Computed values

Within r2SCAN meta-GGA, HfIr4La2Si3 (P-4m2, #115) is found to have a reflectance at 450 nm of 45 %, a reflectance at 550 nm of 41 %, a reflectance at 633 nm of 42 % and a reflectance at 650 nm of 42 %.
Within r2SCAN meta-GGA, Pd2Ti3Zn (P4mm, #99) is found to have a reflectance at 450 nm of 54 %, a reflectance at 550 nm of 57 %, a reflectance at 633 nm of 56 % and a reflectance at 650 nm of 55 %.
AgPdPt2 (P4/mmm, #123) was studied in r2SCAN meta-GGA, where its reflectance at 450 nm equals 66 %, its reflectance at 550 nm equals 69 %, its reflectance at 633 nm equals 73 % and its reflectance at 650 nm equals 74 %.
Within r2SCAN meta-GGA, Hf5ScZr6 (Cmmm, #65) is found to have a reflectance at 450 nm of 48 %, a reflectance at 550 nm of 52 %, a reflectance at 633 nm of 59 % and a reflectance at 650 nm of 61 %.
Within r2SCAN meta-GGA, B3NbV (Cmcm, #63) is found to have a reflectance at 450 nm of 50 %, a reflectance at 550 nm of 56 %, a reflectance at 633 nm of 57 % and a reflectance at 650 nm of 58 %.
Within r2SCAN meta-GGA, Ni4S (P-421c, #114) is found to have a reflectance at 450 nm of 48 %, a reflectance at 550 nm of 50 %, a reflectance at 633 nm of 49 % and a reflectance at 650 nm of 48 %.
Pt2Sc2Zn (Immm, #71) was studied in r2SCAN meta-GGA, where its reflectance at 450 nm equals 38 %, its reflectance at 550 nm equals 44 %, its reflectance at 633 nm equals 51 % and its reflectance at 650 nm equals 53 %.
YScZn2 (Fm-3m) was studied in r2SCAN meta-GGA, where its reflectance at 450 nm equals 44 %, its reflectance at 550 nm equals 45 %, its reflectance at 633 nm equals 53 % and its reflectance at 650 nm equals 54 %.